Simulation summary

crystal; system; theory; remark; nuclear quadrupole coupling constant C_Q of ⁶⁷Zn [MHz]
amorphous InGaZnO4 of low density (5.24 g/cm³); "Zn atom (bonded to 4 O; 3.96 Å from the defect) at an O vacancy holding two H (charge 0; as two H on metals; the missing O was bonded to 2 Ga and 1 Zn; nearest metals Ga at 1.7 Å, Ga at 1.9 Å, Zn at 3.4 Å, In at 3.9 Å and Ga at 4.1 Å)"; HSE06 on r²SCAN geometries; "such values missed their lab check; a learned potential made the glass"; 26.8